ScAlO3 [R3c], neutral Sc vacancy, 40-atom cell, from the pure elements by MACE-MPA-0 (machine-learned potential) -> formation energy 12.42 eV
Zn2CdGa2GeO8 [Cm] by DFT (PBE) -> calculated density 5.906 g/cm³, average nearest-neighbor distance ⟨dNN⟩ 1.970 Å, lattice parameter a 17.72 Å, unit-cell parameter b 3.199 Å, unit-cell parameter c 5.804 Å, conventional unit cell angle β 94.52 deg
AlBr3 [C2/m], 2D sheet, layer number N = 1 by HSE06@PBE -> calculated lowest direct band-gap energy E_dir 5.279 eV
Si5C3 [P-43m] by DFT (PBEsol) (remark: doubtful) -> enthalpy of mixing ΔH_mix with respect to pure Fd-3m carbon and Fd-3m silicon 170.3 meV per atom
orthorhombic SnSe [Pnma], 2D sheet, N = 4 layers by optB88-vdW -> calculated lowest direct band-gap energy E_dir 0.937 eV; vs expt.: bulk SnSe (Pnma): smallest direct gap = 1.3 eV
AlNbO4 [Cmc21] by HSE06 hybrid DFT -> calculated Eg 4.62 eV
MoReS2Te2 [Imm2], (110) surface, 15.1 Å film by r2SCAN meta-GGA (remark: doubtful: it includes the strain energy of another functional's geometry) -> surface energy σ 0.44 J/m²
Chevrel-phase Mo6InSe8 [R-3] by WC -> average DOS within approximately ±0.4 eV of the Fermi level 0.542 states/eV per atom
Mo3S4Se2, neutral vacancy on the S sublattice (site 2 of 4) in a sheet, 27-atom supercell by DFT-LDA -> ionization energy 5.69 eV
GeSSe [P3m1] by RPBE+D3 -> average volume per atom 22.1 Å³/atom
Ga4Al4P3As5 [Pm], neutral Ga vacancy (site 4 of 4), 32-atom cell, from the pure elements by DFT-LDA (remark: doubtful: it includes the strain energy of another functional's geometry) -> formation energy 3.92 eV
(110)-oriented fluorite-type LaH2 surface [Fm-3m], film thickness 9.9 Å by r2SCAN meta-GGA -> vacuum work function 1.62 eV
Co3Ag [Pm-3m] by DFT (PBE) -> bulk modulus 169 GPa
(110)-oriented rutile GeO2 surface, film thickness 9.5 Å by HSE06@PBE -> calculated Eg 2.81 eV; vs expt.: bulk GeO2 (rutile, P42/mnm): band gap = 4.68 eV
CdIn2Se4 [I-42m], (101) surface, 15.9 Å film by DFT (PBE) -> electron affinity (EA) 4.90 eV
InSbTe3 [R3m] by optB88-vdW (remark: doubtful) -> average DOS within approximately ±0.2 eV of the Fermi level 0.093 states/eV per atom